Q: What does PBEsol give for α-PbO2-type TiO2 with 4 Ta for Ti and 1 Ti vacancy in 16 formula units (most stable arrangement identified, cell fully relaxed at 0 GPa) (remark: the same calculation in r2SCAN+rVV10 missed its lab check; the rutile cell can't hold a distortion that may lower it; these methods wrongly put other TiO2 phases below rutile; the α-PbO2-type cell's phonons weren't tested)?
A: The ΔE_tot w.r.t. the rutile-type phase is -7.0 meV per formula unit.

Q: What does HSE06 on r2SCAN+rVV10 geometries give for anatase TiO2 with 1 Hf for Ti in 8 formula units (stress-free) (remark: the same calculation in r2SCAN+rVV10 missed its lab check; these methods wrongly put other TiO2 phases below rutile)?
A: The ΔE_tot w.r.t. the rutile-type phase is -90.9 meV per formula unit.

Q: What does LDA give for the 16-formula-unit anatase TiO2 cell containing 1 Mg_Ti and 2 F_O (most stable arrangement identified, cell fully relaxed at 0 GPa) (remark: the same calculation in r2SCAN+rVV10 missed its lab check; these methods wrongly put other TiO2 phases below rutile)?
A: The ΔE_tot w.r.t. the rutile-type phase is -8.9 meV per formula unit.

Task: estimate the HSE06 on r2SCAN+rVV10 geometries result for brookite TiO2 with 2 Al for Ti and 2 Sb for Ti in 8 formula units (most stable arrangement identified, cell fully relaxed at 0 GPa) (remark: the same calculation in r2SCAN+rVV10 missed its lab check; these methods wrongly put other TiO2 phases below rutile; the brookite cell's phonons weren't tested).
Answer: ΔE_tot w.r.t. the rutile-type phase 69.8 meV per formula unit

Q: What does r2SCAN+rVV10 give for anatase-type TiO2 doped with 2 Ti-site V and 2 O-site N per 8 formula units (most stable arrangement identified, cell fully relaxed at 0 GPa) (remark: this method missed its lab check; these methods wrongly put other TiO2 phases below rutile)?
A: The ΔE_tot w.r.t. the rutile-type phase is -23.9 meV per formula unit.

Q: What does HSE06 on r2SCAN+rVV10 geometries give for α-PbO2-type TiO2 with 4 Ta for Ti and 1 Ti vacancy in 12 formula units (most stable arrangement identified, cell fully relaxed at 0 GPa) (remark: the same calculation in r2SCAN+rVV10 missed its lab check; the rutile cell can't hold a distortion that may lower it; these methods wrongly put other TiO2 phases below rutile; the α-PbO2-type cell's phonons weren't tested)?
A: The ΔE_tot w.r.t. the rutile-type phase is -12.1 meV per formula unit.

Q: What does r2SCAN+rVV10 give for the α-PbO2-type polymorph of TiO2 with 1 Ta-for-Ti and 1 N-for-O substitutions in 16 f.u. (most stable arrangement identified, cell fully relaxed at 0 GPa) (remark: this method missed its lab check; these methods wrongly put other TiO2 phases below rutile; the α-PbO2-type cell's phonons weren't tested)?
A: The ΔE_tot w.r.t. the rutile-type phase is -26.1 meV per formula unit.

Task: estimate the r2SCAN+rVV10 result for anatase TiO2 co-doped with 1 Be and 2 Ta on Ti sites per 8 formula units (most stable arrangement identified, cell fully relaxed at 0 GPa) (remark: this method missed its lab check; the rutile cell is partly reconstructed; these methods wrongly put other TiO2 phases below rutile).
Answer: ΔE_tot w.r.t. the rutile-type phase 70.4 meV per formula unit